Calculated properties

At the r2SCAN meta-GGA level, Y₄P₃S (I4/mmm) shows a formation enthalpy of -2.04 eV atom⁻¹.

At the r2SCAN+rVV10 shifted to the HSE06 gap level, CdPb₂Cs₃Cl₉ (P3̄m1) shows a refractive index in the long-wavelength limit of 1.87, an ion-clamped dielectric constant of 3.51, a refractive index at 589 nm of 1.94, a birefringence in the long-wavelength limit of 0.001, a birefringence value (Δn) at λ = 589 nm of 0.002 and an Abbe's number of 18.

According to r2SCAN+rVV10, BiLa₃N (P6₃/mmc) has a wavelength of the dip in R(λ) of 580 nm and a R at the reflectance dip of 30 %.

According to r2SCAN meta-GGA, NiSr₂Si₂ (C2/m) has an imaginary part of the interband dielectric function at 3 eV of 8.0 and an imaginary part of the interband dielectric function at 5 eV of 6.3.

At the r2SCAN meta-GGA level, AlMnGd₃S₇ (P6₃) shows a mean atomic volume of 21.2 Å^3/atom.

At the r2SCAN+U level, Gd2CuPo2O6(SO4)2 (P-1) shows a net magnetic moment μ of 0.00 μ_B/atom.

At the r2SCAN+rVV10 shifted to the HSE06 gap level, MoRb₂Se₂S (C2/m) shows a refractive index in the long-wavelength limit of 2.32, an ion-clamped dielectric constant of 5.38, a refractive index at 589 nm of 2.74, a birefringence in the long-wavelength limit of 0.336, a birefringence value (Δn) at λ = 589 nm of 1.502 and a photon energy at which the direct absorption coefficient reaches 1 μm⁻¹ of 1.29 eV.

At the r2SCAN shifted to the HSE06 gap level, K3LaBi2O6 (P-3m1) shows a refractive index in the long-wavelength limit of 1.90, an ion-clamped dielectric constant of 3.62, a refractive index at 589 nm of 1.96, a birefringence in the long-wavelength limit of 0.054, a birefringence value (Δn) at λ = 589 nm of 0.068 and an Abbe's number of 21.

At the r2SCAN+U level, Y2Mo2O7 (I41/a) shows a K0 of 195 GPa.

At the r2SCAN+U level, Y4CoCr3O12 (P-1) shows an elastic stiffness constant C45 of -0.9 GPa, an elastic stiffness constant C46 of -2.1 GPa and an elastic stiffness constant C56 of 1.1 GPa.

At the r2SCAN meta-GGA level, Rb3Co(CN)6 (P21/c) shows an electron effective mass of 39.00 m0.

According to HSE06 hybrid DFT, Ba3Cu2HgO6 (P4/mmm) has a computed band-gap energy of 1.76 eV.